Task: estimate the r2SCAN-L result for RbKCdO2 (I4mm, No. 107) (remark: doubtful: it includes the strain energy of another functional's geometry).
Answer: E_form -1.20 eV per atom

Q: What does LDA give for a neutral Hg vacancy (site 3 of 3) in Cd2Hg3STe4 (Cm) (30-atom cell, from the pure elements) (remark: doubtful: it includes the strain energy of another functional's geometry)?
A: The energy of formation is 1.75 eV.

Task: estimate the PBEsol result for a sulfur-on-tellurium substitution (STe) (site 1 of 2) in La8PtAs3Te4 (R-3m, No. 166) (1/8 substitution).
Answer: electronic DOS in a window of about ±0.4 eV centered on the Fermi energy 0.578 states/eV per atom

Task: estimate the PBEsol result for trisodium bismuthide (0001) (P-3c1, No. 165) (14.4 Å thick film).
Answer: surface energy 0.27 J/m²

Task: estimate the PBEsol result for the (110) surface of CoFe (Pm-3m) (7.9 Å film).
Answer: WF 4.98 eV

Task: estimate the PBEsol result for the (100) surface of CaAg2SiSe4 (I222) (14.1 Å film) (remark: doubtful: the cells may differ in a second way, such as a distortion that only some of them made, so their differences needn't come from the stated change).
Answer: computed direct gap E_g,dir 0.798 eV

Task: estimate the LDA result for a nanosheet of TaPtSe5 (Cmcm, No. 63) (thickness 1 layer) (remark: doubtful).
Answer: electronic DOS in a window of about ±0.2 eV centered on the Fermi energy 0.253 states/eV per atom

Q: What does rev-vdW-DF2 give for GeSbSe3 (R-3)?
A: The bulk elastic modulus is 29 GPa.